Within LDA, Ga10AlInSb8As4 in P1, No. 1 (remark: doubtful: it includes the strain energy of another functional's geometry) is found to have an alloy formation enthalpy from the Cm parent compounds Ga5AlSb4As2 and Ga5InSb4As2 of -0.266 meV per atom.